Simulation summary

compound; space group; functional; result
BaMgSnS₄; Fdd2; r2SCAN+rVV10; "hole effective mass along [010] 0.83 m_e; hole effective mass along the c axis 3.1 m_e; hole effective mass along [100] 4.1 m_e"
MnHfO₃; R3̄; r2SCAN+U; "hole eff. mass (ab plane) 9.1 m_e; hole effective mass along the c axis 3.0 m_e"
CsMnTiS₃; P1̄; r2SCAN meta-GGA; "effective hole mass along a direction 14° from the a axis 4.8 m_e; effective hole mass along a direction tilted 14° from the normal to the a–b plane 5.7 m_e"
K2AuSbCl6; P1; r2SCAN+rVV10; "hole effective mass mh* at 11° from the b* axis 0.93 m_e; hole effective mass mh* at 17° from [001] 3.3 m_e; effective hole mass along a direction 13° from the a axis 9.7 m_e"
GdTeCl; P4/nmm; r2SCAN+rVV10; "hole eff. mass (ab plane) 0.36 m_e; hole effective mass along the c axis 2.8 m_e"
ScIn2VO6; R3; r2SCAN+U; "hole eff. mass (ab plane) 6.7 m_e; hole effective mass along the c axis 9.4 m_e"
IrAsP; P2₁; r2SCAN meta-GGA; "hole effective mass mh* at 18° from the (100) normal 1.2 m_e; mh* perpendicular to that direction 0.27 m_e"
C12H12Cl4N2O4; C2/c; r2SCAN+rVV10; "hole effective mass along [010] 2.9 m_e; hole effective mass along the c axis 6.0 m_e"
Al2Si2O5(OH)4; P1; r2SCAN+rVV10; "hole effective mass along [110] 3.3 m_e; hole effective mass along [11̄0] 4.4 m_e"
C₁₆H₁₂MnN₂O₄; P1̄; r2SCAN+rVV10; hole effective mass mh* at 5° from [001] 31 m_e
PbZnBP₂O₉; P1̄; r2SCAN meta-GGA; "m*h (23° off [11̄1]) 3.5 m_e; m*h (17° off [110]) 4.4 m_e; m*h (18° off [11̄1̄]) 8.3 m_e"
Sr₃H₅Cl; Cmcm; r2SCAN meta-GGA; "hole effective mass along [100] 0.52 m_e; hole effective mass along the c axis 0.55 m_e; hole effective mass along [010] 20 m_e"